Computed values

When NiAgBi2 (P-3m1) is calculated with r2SCAN, the nearest-neighbour Ni–Bi distance is 2.74 Å and the nearest-neighbour Ni–Ag distance is 2.82 Å. We ran r²SCAN+U on BaCr(AsO4)2 (C2/m) and found that its nearest-neighbour As–O distance is 1.66 Å, its nearest-neighbour Cr–O distance is 1.84 Å and its nearest-neighbour Ba–O distance is 2.74 Å.